The (001) surface of Sc4ZrN4 (I4/m) was studied in DFT (r2SCAN), where its work function equals 2.6 eV.

Within DFT (r2SCAN), the (213) TiTaAl2 surface (I4/mmm, #139) is found to have a work function of 4.1 eV.

the (01-13) NaHf2NS2 surface (P-3m1, #164) was studied in DFT (r2SCAN), where its work function equals 2.5 eV.

the (1-10) Cu2Te2Se surface (P-1, #2) was studied in DFT (r2SCAN), where its work function equals 4.9 eV.

Within DFT (r2SCAN), the (001) V5Ag surface (P4/nmm, #129) is found to have a work function of 3.9 eV.

Within DFT (r2SCAN), the (331) surface of Ti2RuOs (Fm-3m) is found to have a work function of 4.2 eV.

Within DFT (r2SCAN), the (001) Sc3SiSb surface (P4/nmm, #129) is found to have a work function of 4.5 eV.

Within DFT (r2SCAN), the (01-12) surface of TaW2 (P-3m1) is found to have a work function of 4.3 eV.

the (30-31) YFe3Si2 surface (P6/mmm, #191) was studied in DFT (r2SCAN), where its work function equals 3.7 eV.

the (110) NbPtAl surface (F-43m, #216) was studied in DFT (r2SCAN), where its work function equals 4.2 eV.

Within DFT (r2SCAN), the (101) Ti4NbOs surface (C2/m, #12) is found to have a work function of 3.6 eV.

Within r²SCAN+rVV10, the (012) WCoP surface (Pnma, #62) (no spin) is found to have a work function of 4.6 eV.

the (221) L12 ZrAl3 surface was studied in DFT (r2SCAN), where its work function equals 4.2 eV. Measurements on ZrAl3 (phase not stated) find a work function of 3.31 eV (1400 K, approximate).

Within r²SCAN+rVV10, the (0001) surface of Zr5Bi3 (P63/mcm) is found to have a work function of 3.4 eV.

Within DFT (r2SCAN), the (11-23) surface of low-temperature phase MnBi (P63/mmc) is found to have a work function of 4.2 eV.

the (0001) ordered OsGe0.25Si0.75 surface (R-3m, #166) was studied in DFT (r2SCAN), where its work function equals 4.7 eV.

Within DFT (r2SCAN), the (011) BaNb3O6 surface (Immm, #71) is found to have a work function of 2.2 eV.

The (101) surface of ZrBi2 (I4/mcm) was studied in DFT (r2SCAN), where its work function equals 4.2 eV.

Within DFT (r2SCAN), the (101) Pr3Sm2Ge3 surface (P4/m, #83) is found to have a work function of 2.9 eV.

Within DFT (r2SCAN), the (331) Ni2B surface (Fm-3m, #225) (no spin) is found to have a work function of 4.8 eV.

Within DFT (r2SCAN), the (102) SmCu2Si2 surface (I4/mmm, #139) is found to have a work function of 3.5 eV.

the (11-22) Sc3Hf2Si3 surface (P6_3/mcm, #193) was studied in DFT (r2SCAN), where its work function equals 3.7 eV.

Within DFT (r2SCAN), the (112) TiVAl2 surface (I4/mmm, #139) is found to have a work function of 4.4 eV.

Within DFT (r2SCAN), the (01-15) W4C3O2 surface (R-3m, #166) is found to have a work function of 5.4 eV.

Within DFT (r2SCAN), the (210) Hf2N surface (Pnnm, #58) is found to have a work function of 3.9 eV.

Within DFT (r2SCAN), the (100) WRu2Ir surface (Ama2, #40) is found to have a work function of 4.9 eV.

Within DFT (r2SCAN), the (100) CaGe surface (Cmcm, #63) is found to have a work function of 3.6 eV.

Within DFT (r2SCAN), the (001) BaCoGa6 surface (P4/mmm, #123) is found to have a work function of 2.3 eV.

The (111) surface of Ti3Si2 (P4/mbm) was studied in DFT (r2SCAN), where its work function equals 4.2 eV.

Within DFT (r2SCAN), the (11-21) MgPt2Si surface (P6_3/mmc, #194) is found to have a work function of 4.5 eV.

The (0001) surface of Au2InTe6 (P-31m) was studied in DFT (r2SCAN), where its work function equals 5.1 eV.

Within DFT (r2SCAN), the (001) TbTiSi surface (P4/nmm, #129) is found to have a work function of 2.8 eV.